First-principles data

## TaAg (Cmme)
LDA results
calculated Eg: 0.00 eV

## ZrTiPd4 (Cmmm, no. 65)
r²SCAN results
calculated Eg: 0.00 eV

## Ta3Nb3Pt2 (R32, no. 155), superlattice with 1/1 periodicity
HSE06 results
calculated Eg: 0.00 eV

## Ga2BiAs (P-4m2, no. 115)
r²SCAN results
calculated Eg: 0.00 eV

## LuGe (Cmcm, no. 63)
r²SCAN results
calculated Eg: 0.00 eV

## TaWRh4Ni2 (Cm, no. 8), superlattice with 2/2 periodicity
HSE06 results
calculated Eg: 0.00 eV

## Ti4Cu3Ni3 (Cmme, no. 67), superlattice with 2/2 periodicity
r²SCAN results
calculated Eg: 0.00 eV

## Pu2Ir3Rh3B4 (P6/mmm, no. 191), superlattice with 1/1 periodicity
LDA results
calculated Eg: 0.00 eV

## Ti2Fe4AlGa (P4/mmm, no. 123), superlattice with 1/1 periodicity
WC results
calculated Eg: 0.00 eV

## CdHgZn4Se2Te4 (C222, no. 21), superlattice with 2/2 periodicity
HSE06 results
calculated Eg: 0.32 eV

## Zn4S2TeSe (I-4, no. 82), superlattice with 1/1 periodicity
optB86b-vdW results
calculated Eg: 1.37 eV

## BaMg3Ag2 (P6/mmm, no. 191)
v2-sregTM results
calculated Eg: 0.00 eV

## LuOBr, sheet
vdW-DF-C09 results
calculated Eg: 3.61 eV

## Zr2PdAuGa2 (P-6m2, no. 187), superlattice with 1/1 periodicity
LDA (VWN) results
calculated Eg: 0.00 eV

## Ni3GaTe2, isolated sheet, double layer, interlayer rotation 180°, Te–Te eclipsed across the interface
r2SCAN+D3(BJ) results
calculated Eg: 0.00 eV

## SnWO4 (I41md, no. 109)
WC results
calculated Eg: 0.00 eV
measured: SnWO4 (β, cubic, P213): band gap = 2.6 eV